{"compound": "La6Ru2RhPt", "space_group": "R3", "method": "DFT-r2SCAN", "density of states at the Fermi level [per eV per atom]": 0.51}
{"compound": "lithium iron chromium oxide (LiFe4CrO8)", "space_group": "C2/m, no. 12", "method": "r2SCAN+U shifted to the HSE06 gap", "refractive index for 589 nm light polarised at an angle of 22° to the a-axis": 2.28, "index of refraction at 589 nm for light polarized 57° from the c-axis": 2.37, "b-axis refractive index at 589 nm": 2.40}
{"compound": "LiCrVP2O8F2", "space_group": "P1, no. 1", "method": "r2SCAN+U", "mean Cr spin magnetic moment including the spin polarization it induces [μB]": 3, "mean V spin magnetic moment including the spin polarization it induces [μB]": 1}
{"compound": "intermetallic Zn2Ga5Al2", "space_group": "P-1, no. 2", "method": "DFT-r2SCAN", "reflectivity (450 nm) [%]": 85, "reflectivity (550 nm) [%]": 85, "reflectivity (633 nm) [%]": 83, "reflectivity (650 nm) [%]": 83}
{"compound": "Ba2CrSnO6", "space_group": "I4/mmm", "method": "DFT-HSE06", "maximum absolute local magnetic moment on Cr (atomic-sphere integration) [μB]": 1.72}
{"compound": "MnGa2O4", "space_group": "Imma", "method": "r2SCAN+U", "distance to the convex hull [meV per atom]": 66, "ρ [g/cm³]": 5.74}
{"compound": "NH4Y(SO4)2·H2O", "space_group": "P21/c, no. 14", "method": "DFT-r2SCAN", "hole mass 19° off the bc-plane normal [m_0]": 14, "effective mass of holes in the b direction [m_0]": 22}
{"compound": "CaB2TeO6", "space_group": "R-3, no. 148", "method": "DFT-r2SCAN", "elastic stiffness constant C15 [GPa]": -7.3}